SiO2 on the polar faces of GaN, O atom (bonded to 1 Si at 1.60 Å and 1 Ga at 1.79 Å with an angle of 108°; 2.8 Å into the amorphous SiO2 from the interface at the N face (000-1) of GaN) in a stack by PBEsol ΔSCF on HSE06 geometries (remark: atoms' shifts narrowly missed their lab check; one small model of the interface) => E_B − ⟨E_B⟩ for O 1s (average taken inside the amorphous SiO2) -1.51 eV, initial-state O 1s CLS (vs. a-SiO2 interior average) -0.73 eV, final-state part of the O 1s CLS (vs. a-SiO2 interior mean) -0.78 eV
fourth transition state in the aqueous cleavage of the Si-N bond of Si(OH)2F-NHSiH3 (a cluster model of silicon nitride) by water, 3 further explicit waters, in pure water, associative path; at this point: Si-N breaks by B3LYP-D4/C-PCM => silicon–nitrogen separation along the bond to the leaving group 2.409 Å, magnitude of the unstable-mode frequency 155 cm⁻¹
the gas-phase reaction HfI → Hf + I by a collision-limit estimate on r²SCAN-D4//PBE0-D3(BJ) (remark: not checked against measurements; spin-orbit coupling is treated only roughly; the program warned about an electronic state) => log10 of an upper bound on the high-pressure rate constant in s⁻¹ at 200 °C -20.0, log10 of an upper bound on the high-pressure rate constant in s⁻¹ at 300 °C -14.0, log10 of an upper bound on the high-pressure rate constant in s⁻¹ at 400 °C -9.8
amorphous SiO2 with 4.1 OH per 100 Å² of surface, reaction C6H4N3* + H* → benzotriazole at a full inhibitor layer of benzotriazole (bound by benzotriazole + OH* → C6H4N3* + H2O; 2.1 per nm²), 1.45 nm² periodic slab model by transition-state theory on HSE06-D3(BJ)//r²SCAN+rVV10 (remark: r2SCAN+rVV10 missed its lab check on layers' densities and losses; one patch of a glass that a learned potential made; the slab has a lower form) => activation energy from the local Arrhenius slope for gaseous product desorption at 250 °C 0.89 eV, log10 of the rate coefficient for desorption of the gaseous product in s⁻¹ at 250 °C 8.6
Co(cyclo[CCHCHCHCH]) adsorbed on Al/Co-terminated CoAl(110) by rev-vdW-DF2 => net adsorbate charge (Bader partitioning of the electron density) -0.68 e, ΔΦ_ads at an area of 0.91 nm² per adsorbate -0.75 eV, upper end of the adsorbate's harmonic vibrational spectrum 3141 cm⁻¹
bare TiN(100), reaction [C2H6N]* + Ru(C6H6)(chd) → [C2H6N]Ru(C6H6)* + chd (Ru(C6H6)(chd) = (benzene)(1,3-cyclohexadiene)ruthenium) at a full inhibitor layer of bis(dimethylamino)dimethylsilane (bound by SiMe2(NMe2)2 → SiC4H12N* + C2H6N*; 1.1 per nm²), 1.78 nm² cell, gas at 10 Pa by transition-state theory on rev-vdW-DF2//r²SCAN+rVV10 (remark: not checked against measurements; from a constrained structure, not a true saddle; its electronic state is in doubt; the true top may be higher; with estimated vibrations) => log10 of the rate constant from the adsorbed state in s⁻¹ at 250 °C -12.6
CH3 adsorbed on Si-terminated ZrSi2(021) (axes c < a < b) by RPBE//rev-vdW-DF2 (remark: the same calculation in rev-vdW-DF2 missed its lab check on binding energies) => free energy of adsorption with harmonic vibrational contributions at 200 °C and 10 Pa -1.03 eV, free energy of adsorption with harmonic vibrational contributions at 300 °C and 10 Pa -0.79 eV, free energy of adsorption with harmonic vibrational contributions at 400 °C and 10 Pa -0.55 eV
the reaction CH2CH* + O* → C2H2* + OH* on Mo(111) by rev-vdW-DF2 (remark: this method missed its lab check) => activation barrier from reactants adsorbed at infinite separation 1.04 eV
7L WSe2 (AbA BcB CaC AbA BcB CaC AbA), atomic planes listed from the bottom, A/B/C for anions and a/b/c for cations by r²SCAN+rVV10 => lattice constant (fixed at the monolayer value) 3.303 Å, Δφ (electrostatic potential in vacuum, above minus below) -294.9 mV, out-of-plane polarization P_2D (positive upward) -2.611 pC/m
borophosphosilicate glass (BPSG) with 3 B and 2 P atoms per 14 Si atoms (Si28B6P4O75 cell), reaction P-O + HF → P-F + H-O of one molecule with one P-O bond, attack on P in one PO4 unit, breaking a representative 1.57 Å bond to the O that bridges 1 P and 1 Si at 134° by transition-state theory on r²SCAN+rVV10 (remark: not checked against measurements; the glass is a bond-switching model; other bonds change too; the highest of 2 saddles; the H passes by way of another atom; a higher saddle may lie on the way; no tunnelling or back reaction) => log10(A/s⁻¹) at 900 °C (ZPE term included in A) 12.4
low-density a-InGaZnO4 model with ρ = 5.53 g·cm⁻³, O atom (bonded to 1 In and 2 Ga at 1.84 to 2.15 Å), sample 6, generated by quenching, no defect introduced by r²SCAN with semicore states (remark: such values missed their lab check; a learned potential made the glass) => nuclear quadrupole coupling constant C_Q of ¹⁷O 5.83 MHz
Si0.5Ge0.5(100)-(2×1):H with one H per dimer atom, surface Si atom (bonded to H, Ge and Si, and to C of the adsorbate; 0.1 Å below the adsorbate-free surface's top heavy atom) beside reacted InMe3 (split into CH3In (on Ge) and 2 × CH3 (on Si)), adsorption density 0.82 nm⁻² by r²SCAN+rVV10 (remark: one random arrangement of the alloy; other products may be lower) => internuclear distance of the silicon-hydrogen bond 1.49 Å, internuclear distance of the silicon-germanium bond 2.36 Å, d(Si–Si) 2.36 Å, surface–adsorbate Si–C bond length 1.90 Å